DFT results

We ran PBEsol on a sheet of MnBi2Te4 (+6% biaxial strain in its plane) and found that its ionization energy is 5.1 eV.
We ran PET-MAD-S 1.6 (machine-learned potential) on ZrGeSb in P4/nmm and found that its average volume per atom is 21 Å³ per atom.
When CdMnSSe in R3m, #160 is calculated with PBEsol (remark: not the ground state), the lattice parameter a is 3.793 Å, the c-axis length is 18.73 Å, the mass per unit volume is 5.945 g/cm3 and the mean nearest-neighbour distance is 2.637 Å.
We ran r²SCAN on PbCuS2 in P4/mmm, #123 (at the lattice parameters of PbCuSe2) and found that its calculated band-gap energy is 0.0 eV.
We ran GFN1-xTB (tight binding) on anatase titanium dioxide in I4_1/amd, #141 (+0.8% (100) biaxial strain) and found that its strain energy per atom is 0.451 meV atom⁻¹ and its half-trace of the in-plane stress tensor (compression negative) is 0.884 GPa.
We ran PBE on CoNiF4 in Cmmm, #65 and found that its average volume per atom is 12 Å³ per atom.
We ran PBE on MgPb2S2Se in Imm2 (remark: doubtful; without LO-TO splitting) and found that its top zone-centre optical mode is 322 1/cm.
We ran PBEsol on NiCu5 in C2/m, #12 (-2.25% (001) biaxial strain) and found that its calculated band-gap energy is 0.0 eV.
When scandium aluminate in R3, #146 (ordered R3 structure with 62% unlike-atom pairs) is calculated with MACE-MPA-0 (machine-learned potential), the G_VRH is 96.25 GPa, the E_Hill is 247.3 GPa, the highest phonon frequency at q = 0 for the cell used in the calculation is 721.8 1/cm, the energy relative to the R32 ordering with 75% unlike pairs is -2.975 meV atom⁻¹, the ν_H is 0.285 and the longitudinal sound velocity v_l (polycrystalline) is 9.081 km/s. Measurements on ScAlO3 (Pnma) find a longitudinal speed of sound of 9.25 km/s (polycrystal, bulk density 4.15 g/cm3). Measurements on ScAlO3 (perovskite, Pnma) find a shear modulus of 140 GPa (isotropic aggregate value).
We ran PBE on TaPV2O10 in P4, #75 and found that its calculated band-gap energy is 1.3 eV.
When a sheet of NbReS4 (under an in-plane biaxial strain of +2.4%) is calculated with PBEsol, the calculated direct gap E_g,dir is 1.429 eV.
We ran PBEsol on HfZrCN in Pm, #6 (uniaxial strain ε = +2% along [010]) and found that its lattice parameter a is 5.588 Å, its lattice constant b is 3.309 Å, its c-axis length is 10.70 Å, its mass per unit volume is 10.08 g/cm3, its mean nearest-neighbour distance is 2.275 Å and its minimum first-shell distance around C is 2.263 Å.